Simulation summary

According to optB88-vdW, a neutral antimony monovacancy (site 4 of 5) in BiSb₅S₄Te₅ (P1) (30-atom supercell, elemental reference states) (remark: doubtful: it includes the strain energy of another functional's geometry) has a defect formation enthalpy ΔH_f of 1.95 eV.